A Zn atom (neighbours O at 1.85, 1.85 and 2.09 Å; H at 1.68 Å; nearest metal Ga at 3.10 Å; 1.68 Å from the defect) at interstitial H (charge 0; as H on metal; nearest metals Zn at 1.7 Å, Ga at 2.0 Å, Zn at 3.3 Å, Zn at 3.7 Å and In at 3.7 Å) in low-density amorphous InGaZnO4 (4.75 g/cm³) was studied in r2SCAN (remark: a learned potential made the glass; the structure isn't a minimum in HSE06; the isotropic part lacks core polarization; this form is never the stable one in HSE06), where its zinc-67 isotropic hyperfine constant equals -73.0 MHz, its principal value of A(⁶⁷Zn) with the smallest magnitude equals -61.0 MHz, its principal value of A(⁶⁷Zn) with the second-largest magnitude equals -63.0 MHz and its principal ⁶⁷Zn hyperfine coupling constant of largest magnitude equals -96.0 MHz.